Computed values

HSE06 gives LuPd4 (I4/m) a calculated band-gap energy of 0.00 eV.
optB86b-vdW predicts that Hg3InGa2Te3I3 (P31m) has a formation energy per atom of -0.39 eV per atom.
HSE06 gives the (1 0 0) face of Ca2ZnNAs (P21/m) (6.3 Å thick film) a calculated band-gap energy of 1.00 eV.
rev-vdW-DF2 gives a neutral native Au interstitial (Au_i) in CaPt4Au8 (C2/m) (supercell of 26 atoms) a density of states within about 0.4 eV of the Fermi energy of 0.444 states/eV per atom.
PBEsol predicts that a B dopant on a C site (BC) in Y2MnAuC (P4/mmm) (1 of 6 replaced) has a density of states within about 0.4 eV of the Fermi energy of 0.752 states/eV per atom, a net spin magnetisation per cell of 0.001 μB and a maximum atom-resolved spin moment of 2.267 μB.
r2SCAN predicts that a Ni dopant on a Mn site (NiMn) in orthorhombic KMnF3 (Pnma) (1 of 8 replaced) (remark: not the ground state) has an energy of substitution of 1.91 eV.
PBEsol predicts that In2TeS (Pmn21) (remark: without LO-TO splitting) has an ω_max(Γ) of 284 1/cm.
PET-OMat-S (machine-learned potential) gives a neutral Sb vacancy defect (VSb) (next to 3 Al and 1 Ga) in GaAl4Sb5 (I-4) (30-atom supercell, elemental reference states) a defect formation enthalpy ΔHf of 3.11 eV.
PBEsol predicts that YScSn (P4/nmm) (remark: without LO-TO splitting) has an ω_max(Γ) of 238 1/cm.
HSE06 gives a neutral Al antisite on the Y site (AlY) in Y2Ga3Al3 (Pmmm) (32-atom supercell, elemental reference states) (remark: doubtful: it includes the strain energy of another functional's geometry) a defect formation enthalpy ΔHf of 3.05 eV.
HISS predicts that an ultrathin sheet of InGa3Se3S has a calculated width of the largest electronic gap close to EF of 3.050 eV and a calculated occupied-unoccupied gap of 3.050 eV.
WC gives a slab cut parallel to the (010) plane of TaRu (thickness t ≈ 10 Å) a density of states within about 0.2 eV of the Fermi energy of 0.885 states/eV per atom.
rVV10 predicts that a Br dopant on a Se site (BrSe) in Y2TeSe (R3m) (1 of 7 replaced) (remark: doubtful: it includes the strain energy of another functional's geometry) has an energy of substitution of 1.59 eV.
PBEsol predicts that an As dopant on a P site (AsP) (4-fold site) in Sr2Zn2P3 (P-1) (1 of 12 replaced) has an energy of substitution of 0.15 eV.
r2SCAN predicts that a B dopant on a C site (BC) in Mo5Ge3C (P63/mcm) (1 of 4 replaced) has a density of states within about 0.4 eV of the Fermi energy of 0.705 states/eV per atom.
WC gives WMo4Al (P-1) a density of states within about 0.4 eV of the Fermi energy of 0.592 states/eV per atom.
vdW-DF-cx gives a neutral Ge vacancy defect (VGe) (site 2 of 3) in Ir5Ge7 (I4mm) (supercell of 36 atoms) a density of states within about 0.4 eV of the Fermi energy of 0.415 states/eV per atom.
r2SCAN gives a neutral interstitial H atom (H_i) in YTi2Rh2 (I4/mmm) (supercell of 25 atoms) a maximum change in position of a host atom of 0.040 Å.
PBEsol predicts that the (001) surface of Hf2Ni3Cu4 (C2/m) (18.1 Å film) has a calculated band-gap energy of 0.00 eV.
r2SCAN predicts that Mg substituting for Hf in HfGeO4 (I41/a) (1 in 4) has a lattice parameter along the a axis of 4.856 Å, a cell length c of 10.56 Å, a doped-site bond distance d_avg, averaged over the 8 nearest neighbours of 2.239 Å and a per-atom volume change ΔV/V0 of 0.456 %.
r2SCAN predicts that W2MoVO8 (Cmmm) has a maximum atom-resolved spin moment of 1.584 μB.
r2SCAN predicts that a neutral Au interstitial in Rb2KAu3Bi2 (R-3m) (32-atom cell) has a maximum change in position of a host atom of 0.581 Å.
HSE03 gives SrY3Zn4 (P4/mmm) a density of states within about 0.4 eV of the Fermi energy of 0.653 states/eV per atom.
MACE-MPA-0 (machine-learned potential) gives Sr2Pd2Ga (Immm) (remark: without LO-TO splitting) an ω_max(Γ) of 165 1/cm.